Calculated properties

When Mg2SiTe2Se2 (space group Fmm2) is calculated with HSEsol+SOC (remark: doubtful: it includes the strain energy of another functional's geometry), the ΔE_mix vs. I-42m Mg2SiSe4 and I-42m Mg2SiTe4 is 7.915 meV/atom.